Q: What does r²SCAN+rVV10 give for a surface Zn atom (bonded to 4 O; 1.7 Å below the adsorbate-free surface's top heavy atom) beside reacted ZnEt2 (split into C2H5Zn (on O) and C2H5 (on In)) on bare amorphous InGaZnO4 (coverage 0.86 per nm²) (remark: one small patch, and a learned potential made the glass; other products may be lower)?
A: The smallest bond length d(Zn–O) is 1.87 angstrom and the longest Zn–O bond length is 2.24 angstrom.